First-principles data

Ba2Ag4Ga3Al (C222), In substituting for Ag (site 1 of 3), 1 in 12 | DFT (PBEsol) | substitution energy: -0.51 eV
Ag2TlAlS4 (I-4), Pb substituting for Ag (site 1 of 2), 1 in 8 | hybrid DFT (HSE06) (remark: doubtful: it includes the strain energy of another functional's geometry) | substitution energy: 0.97 eV
NbPtSi (Pnma), Cu_Pt defect, site fraction 1/8 | SevenNet-0 (machine-learned potential) | substitution energy: 1.11 eV
Mg4Sc3Ag (P4/mmm), Ti_Sc defect (14-fold site), site fraction 1/12 | SevenNet-0 (machine-learned potential) | substitution energy: 0.64 eV
K2Pb2O3 (I213), F_O defect, site fraction 1/12 | DFT (PBEsol) | substitution energy: -0.68 eV
RhPtSi (F-43m), Au substituting for Pt, 1 in 8 | DFT (PBEsol) | substitution energy: 0.97 eV
Pt4S3Te5 (P3m1), I_Te defect (site 2 of 5), site fraction 1/20 | r²SCAN+D3(BJ) | substitution energy: 0.69 eV
Nb3Ir (Pm-3n), Ga_Ir defect, site fraction 1/8 | vdW-DF2 (remark: doubtful: it includes the strain energy of another functional's geometry) | substitution energy: 1.35 eV
In3NP2 (I-4m2), Ga_In defect (next to 2 N and 2 P), site fraction 1/15 | DFT (LDA) (remark: doubtful: it includes the strain energy of another functional's geometry) | substitution energy: -0.39 eV
tetragonal SrTiO3, Pb_Ti defect, site fraction 1/8 | r²SCAN+rVV10 | substitution energy: 8.45 eV
RbAgHgSe2 (C2/m), Ni_Ag defect, site fraction 1/6 | SevenNet-0 (machine-learned potential) | substitution energy: 0.42 eV
VPd3Au12 (P4/mmm), Cu substituting for Pd (site 2 of 2), 1 in 6 | MACE-MPA-0 (machine-learned potential) | substitution energy: 0.27 eV
Hf2S (P63/mmc), C_S defect, site fraction 1/8 | MACE-MPA-0 (machine-learned potential) | substitution energy: 2.56 eV
Ti3Ir2Ge3 (P-62m), Si_Ge defect, site fraction 1/9 | DFT (LDA) (remark: doubtful: it includes the strain energy of another functional's geometry) | substitution energy: -0.24 eV
MnP-type WP (Pnma), B_P defect, site fraction 1/16 | DFT (r2SCAN) | substitution energy: 1.02 eV
thortveitite-type Sc2Ge2O7, Nb_Ge defect, site fraction 1/6 | optB88-vdW (remark: doubtful: it includes the strain energy of another functional's geometry) | substitution energy: -2.46 eV